CoNi4Be8 (I-42m) was studied in r2SCAN meta-GGA, where its compression modulus equals 167 GPa. Within r²SCAN+rVV10, Ba$_{2}$RuC$_{18}$H$_{18}$Cl$_{6}$ (No. 2) is found to have a compression modulus of 45 GPa. Within r²SCAN+rVV10, Mg$_{6}$As$_{3}$P (No. 206) is found to have a compression modulus of 57 GPa. La2Te5 (Cmcm) was studied in r²SCAN+rVV10, where its compression modulus equals 47 GPa. Within r²SCAN+rVV10, Sn2Sb (R-3m) is found to have a compression modulus of 40 GPa. Re$_{2}$TaB (No. 82) was studied in r2SCAN meta-GGA, where its compression modulus equals 319 GPa. BeZr$_{2}$BN (No. 160) was studied in DFT (PBEsol), where its compression modulus equals 217 GPa. Within r²SCAN+U, VRhO$_{4}$ (No. 35) is found to have a compression modulus of 219 GPa. GaZn$_{2}$AgO$_{4}$ (No. 121) was studied in r2SCAN meta-GGA, where its compression modulus equals 135 GPa. GaFe$_{2}$ (No. 139) was studied in r2SCAN meta-GGA, where its compression modulus equals 157 GPa. Measurements on GaSb (F-43m) find a bulk modulus of 56.4 GPa. GaSb-I was studied in r2SCAN meta-GGA, where its compression modulus equals 53 GPa. Within r2SCAN meta-GGA, Hf$_{3}$N$_{4}$H (No. 99) is found to have a compression modulus of 240 GPa. Within r²SCAN+rVV10, AlIn$_{3}$LiAs$_{3}$Se$_{2}$ (No. 44) is found to have a compression modulus of 50 GPa. Within DFT (PBEsol), Tc$_{2}$CrC$_{2}$ (No. 194) is found to have a compression modulus of 365 GPa. GaSrP (No. 62) was studied in r2SCAN meta-GGA, where its compression modulus equals 36 GPa. GaMgON (No. 29) was studied in r2SCAN meta-GGA, where its compression modulus equals 154 GPa. Mn$_{2}$Li$_{2}$GeAs (No. 99) was studied in r2SCAN meta-GGA, where its compression modulus equals 41 GPa. In the lab, GeO2 (P42/mnm) shows a bulk modulus of 265 GPa (rutile type, K' fixed at 4, high-pressure X-ray diffraction). Within r²SCAN+rVV10, rutile GeO$_{2}$ is found to have a compression modulus of 259 GPa. Within r2SCAN meta-GGA, Au$_{3}$GdO$_{6}$ (No. 194) is found to have a compression modulus of 124 GPa. Zn$_{13}$Sb$_{10}$ (No. 5) was studied in r2SCAN meta-GGA, where its compression modulus equals 54 GPa. In the lab, V2O5 (Pmmn) shows a bulk modulus of 50 GPa. Within r²SCAN+U, V$_{2}$O$_{5}$ (No. 85) is found to have a compression modulus of 31 GPa. Within r2SCAN meta-GGA, VNbB$_{2}$ (No. 38) is found to have a compression modulus of 275 GPa. Within r2SCAN meta-GGA, NbTaGdNaO$_{7}$ (No. 74) is found to have a compression modulus of 155 GPa. Within r2SCAN meta-GGA, Be$_{4}$ZnTe$_{5}$ (No. 160) is found to have a compression modulus of 57 GPa.